| crystal | system | theory | remark | electron barrier (interface that the polarization points away from) [eV] | electron barrier (interface that the polarization points toward) [eV] | hole barrier (interface that the polarization points away from) [eV] | hole barrier (interface that the polarization points toward) [eV] |
|---|---|---|---|---|---|---|---|
| shorted MIM capacitor with a wurtzite Al0.67Sc0.33N(0001) dielectric and Mo(110) electrodes | 8 cation planes thick, ordered alloy with zigzag chains of the rarer cation, bcc Mo strained to fit the film, single domain, with 1/3 F added for each outermost cation at its top interface, polarized away from the top interface | r2SCAN+rVV10 | the same calculation in HSE06 missed its lab check; an interface reacted | 1.09 | 1.39 | 2.16 | 1.86 |